Task: estimate the DFT-PBEsol result for a random distribution of Si on the Ti sublattice of Ti5Si3 (pentatitanium trisilicide) in P6_3/mcm (concentration 10% on the titanium sublattice, 6.2 per 100 sites overall).
Answer: density ρ 4.38 g/cm3 and volume dilatation referred to a perfect lattice of as many sites (uncertain by no less than 0.5 percentage points) -1.3 %

Q: What does r2SCAN+rVV10 give for the reaction W(CO)6 → W(CO)5* + CO* (dissociative adsorption) on clean Cu(111) (0.88 nm² surface cell)?
A: The transition-state Bader charge of the reacting Cu atom is 0.05 e, the transition-state Bader charge of the reacting W atom is 1.55 e and the transition-state Bader charge of the reacting C atom is 0.69 e.

Task: estimate the PBEsol on r2SCAN+rVV10 geometries result for a wurtzite-phase AlN (0001) layer between two grounded O-terminated IrO2 (100) contacts (monodomain film of 8 cation layers, rutile IrO2 electrodes strained to the film lattice) (remark: the same calculation in r2SCAN+rVV10 missed its lab check; an electrode reconstructed; an interface reacted; includes any change in the interface's bonding).
Answer: ΔφBn on switching P from pointing toward the electrode to pointing away from it 0.23 eV

Q: What does r2SCAN ΔSCF on r2SCAN+rVV10 geometries give for a Si atom (in Cl2Si; bonded to 2 Cl, and to O and Ru of the surface) of reacted SiHCl3 (split into Cl2Si (on O and Ru), H (on Ru) and Cl (on Ru)) on (0001) face of ruthenium with 25% of its hcp hollows filled by oxygen in a 2×2 superstructure (surface concentration Γ = 0.99 nm⁻²) (remark: not checked against measurements; other products may be lower)?
A: The vacuum-referenced Si 2p3/2 BE shift (WF of the adsorbate-free surface added) from Si coordinated to H and 3 Cl in SiHCl3 vapor is -3.69 eV, the initial-state part of the Si 2p3/2 shift (relative to Si bonded to H and 3 Cl in gaseous SiHCl3, after adding the adsorbate-free surface's work function) is -0.81 eV and the final-state (screening) part of the Si 2p3/2 shift (relative to Si bonded to H and 3 Cl in gaseous SiHCl3, after adding the adsorbate-free surface's work function) is -2.88 eV.

Task: estimate the DFT-r2SCAN result for a Zn atom (bonded to 5 O; to 3 O without the defect; 3.49 Å from the defect) at interstitial H (charge -1; as H on metal; nearest metals Zn at 1.7 Å, Zn at 1.7 Å, In at 2.6 Å, Zn at 2.8 Å and Zn at 3.0 Å) in indium zinc oxide (amorphous, 1 In per 3 Zn) (remark: such values missed their lab check; a learned potential made the glass; usually not the lowest form at this charge; includes a lasting rearrangement of the glass).
Answer: ⁶⁷Zn quadrupolar coupling constant C_Q 15.2 MHz and EFG tensor asymmetry 0.87

Task: estimate the r2SCAN+rVV10 result for tetragonal (P42/nmc) Hf0.5Zr0.5O2 with Ga on 6.25% of the cation sites and compensating vacancies on 1.56% of the O sites (clamped to the polar phase's (111) plane at 0% biaxial strain, in its own lowest orientation, one quasi-random Hf15Zr15Ga2O63 cell) (remark: not checked against measurements; the tetragonal cell is distorted, and is tetragonal only on average).
Answer: tr(ε∞)/3 4.85

Task: estimate the DFT-PBEsol result for the band of the scissor of SiH2 bonded to I and O (one mode per cell) at the reacting site before the step O-SiH2I* + H2O → O-SiH2(OH)* + HI (earlier: SiH2I2 binds at O-H and loses I as HI) on α-cristobalite SiO2(101) with 4.9 single silanols per nm² (1.6 nm² cell) (remark: not checked against measurements; rough, from few k-points).
Answer: in-plane IR intensity per cell (x + y) 78 km/mol

Q: What does DD-PBE0 on HSE06 geometries give for a nitrogen interstitial in beta-gallium(III) oxide in C2/m (charge +1, spin 1, about Cs symmetry, nucleus: Ga with 5 O at 1.91 to 2.09 Å and 1 N at 2.04 Å, 2.04 Å from the atom with the most spin, mean of 2 alike) (remark: the isotropic part lacks core polarization)?
A: The ⁶⁹Ga isotropic hyperfine coupling is 69.2 MHz and the ⁶⁹Ga anisotropic hyperfine parameter b (A∥ = a + 2b) is 9.98 MHz.